First-principles data

1. PdNi₃N in No. 8: DFT-r2SCAN (remark: doubtful: the average over energy may be far from the value at the Fermi level itself, and can even change the other way) D(E) averaged from about 0.4 eV below to about 0.4 eV above EF 0.916 states/eV per atom
2. CaMg₆Cu₆ in No. 191: DFT-PBEsol D(E) averaged from about 0.4 eV below to about 0.4 eV above EF 0.425 states/eV per atom
3. Sc₄AsSe₄ in No. 87: DFT-r2SCAN D(E) averaged from about 0.4 eV below to about 0.4 eV above EF 0.332 states/eV per atom, G_Hill 46.25 GPa, Young's modulus (Voigt–Reuss–Hill average) 112.8 GPa, C11 138.9 GPa, C12 21.92 GPa, C13 29.97 GPa
4. Pd₆SnTe₂ in No. 189, iodine replacing tellurium (ITe), 1 in 6: AM05 D(E) averaged from about 0.4 eV below to about 0.4 eV above EF 0.417 states/eV per atom